formula & symmetry & system & functional & result \\
\hline
Hf$_5$ZrS$_8$ & Cm & (100) slab, slab: large & BEEF-vdW, on RPBE's structures & BEEF-vdW hydrogen adsorption energy E$_{ads}$ 0.05 eV \\
Sc$_2$Ti$_2$C$_3$ & R$\bar{3}$m & - & DFT (r2SCAN) & average volume per atom 13.2 Å^3/atom \\